{"formula": "aqueous-phase ligand exchange between [TaO(OH)3(H2O)2] and C4H6O4 yielding [TaO(C4H5O4)(OH)2(H2O)2] + H2O", "case": "ligand, in any protonation state: succinate", "xc": "DLPNO-CCSD(T)/CBS//B3LYP-D4 plus ωB97M-V/SMD solvation with no outer waters", "remark": "not checked against measurements, and ωB97M-V/SMD's mean absolute error on binding constants is 8.1 log units", "log K at 25 °C": 3.0}
{"formula": "reaction [NbO(OH)4(H2O)]⁻ + Cl⁻ + H⁺ ⇌ [NbOCl(OH)3(H2O)]⁻ + H2O in aqueous solution", "xc": "r2SCAN-D4/SMD//B3LYP-D4 with no outer waters and a literature proton hydration energy", "remark": "not checked against measurements, and ωB97M-V/SMD's mean absolute error on binding constants is 8.1 log units", "log K at 25 °C": 11.9}
{"formula": "aqueous-phase ligand exchange between [WOF2(OH)(H2O)2] and HF yielding [WOF3(H2O)2] + H2O", "xc": "ωB97M-V/C-PCM//B3LYP-D4 with no outer waters", "remark": "not checked against measurements, and ωB97M-V/SMD's mean absolute error on binding constants is 8.1 log units", "log K at 25 °C": 6.9}
{"formula": "the aqueous equilibrium [WO3(O2)]²⁻ + H2O2 ⇌ [WO(O2)2(OH)2]²⁻", "case": "ligand, in any protonation state: peroxide", "xc": "r2SCAN-D4/SMD//B3LYP-D4 with 12 explicit outer waters", "remark": "not checked against measurements, and ωB97M-V/SMD's mean absolute error on binding constants is 1.8 log units", "log K at 25 °C": 4.3}
{"formula": "the aqueous equilibrium [VO2(OH)2]⁻ + C3H4O4 ⇌ [VO2(C3H2O4)(H2O)]⁻ + H2O", "case": "ligand, in any protonation state: malonate", "xc": "r2SCAN-D4/SMD//B3LYP-D4 with no outer waters", "remark": "not checked against measurements, and ωB97M-V/SMD's mean absolute error on binding constants is 8.1 log units", "log K at 25 °C": 2.2}
{"formula": "aqueous-phase ligand exchange between [Sn(OH)4(H2O)2] and NH3 yielding [Sn(NH3)(OH)4(H2O)] + H2O", "xc": "r2SCAN-D4/SMD//B3LYP-D4 with 12 explicit outer waters", "remark": "not checked against measurements, and ωB97M-V/SMD's mean absolute error on binding constants is 1.8 log units", "log K at 25 °C": 4.7}
{"formula": "aqueous-phase ligand exchange between [Mo(OH)4(H2O)2] and HF yielding [MoF(OH)3(H2O)2] + H2O", "xc": "r2SCAN-D4/SMD//B3LYP-D4 with no outer waters", "remark": "not checked against measurements, and ωB97M-V/SMD's mean absolute error on binding constants is 8.1 log units", "log K at 25 °C": 8.9}
{"formula": "exchange reaction C3H4O4 + [SiO(OH)3]⁻ ⇌ H2O + [Si(C3H2O4)(OH)3]⁻ in aq. solution", "case": "ligand, in any protonation state: malonate", "xc": "PBE0-D3(BJ)/SMD//B3LYP-D4 with 12 explicit outer waters", "remark": "not checked against measurements, and ωB97M-V/SMD's mean absolute error on binding constants is 1.8 log units", "log K at 25 °C": 0.9}